Simulation summary

## Nb2VW (P4/mmm)
HSE results
energy of formation: 0.03 eV/atom

## CsSrH<sub>3</sub> (Pm-3m), +2% strain applied along the [001] axis
GGA-PBEsol results
energy relative to the unstrained cell: 1.101 meV/atom
uniaxial stress, positive in tension: 0.858 GPa

## La<sub>2</sub>Y<sub>4</sub>Au<sub>4</sub>ZnAgIn<sub>6</sub> (Imm2)
GGA-PBEsol results
density of states within about 0.4 eV of the Fermi level: 0.475 states/eV per atom

## Ni5In2 (Cccm)
r2SCAN-L results
density of states within about 0.4 eV of the Fermi level: 0.995 states/eV per atom